First-principles data

[r2SCAN+rVV10//rev-vdW-DF2] MoOCl4 (P-1) (remark: has imaginary modes; on a k-mesh that can miss the band edges): calculated E_gap = 1.59 eV
[HSE06] anion-substituted WZ Al0.67Sc0.33N ([P] = 4.17% of anions), stress-free, one quasi-random Al32Sc16P2N46 cell (remark: this method missed its lab check): calculated E_gap (counting any defect levels) = 3.36 eV